First-principles data

## Ti4Al (Imma, No. 74), (100)-oriented surface, 4.4 Å film
DFT (PBEsol) results
near-Fermi-level density of states (DOS, window half-width ≈ 0.2 eV): 1.978 states/eV per atom

## Nb2Au (P4/nmm, No. 129)
r²SCAN+rVV10 results
formation energy: -0.1 eV per atom